DFT results

Task: estimate the r²SCAN result for a (100) slab of rocksalt NdP (outermost layer NdP, subsurface NdP).
Answer: outer atoms move out from slab middle (Nd) -0.10 Å and outer atoms move out from slab middle (P) -0.01 Å

Task: estimate the r2SCAN with HSE06 band edges result for the point defect S(O) in NaNO (space group P2_1/c, no. 14) (4e site (0.03, 0.15, 0.86), in equilibrium with the decomposition products of the host) (remark: further charges may be stable).
Answer: formation energy with Fermi level at valence band top (charge 0) 6.58 eV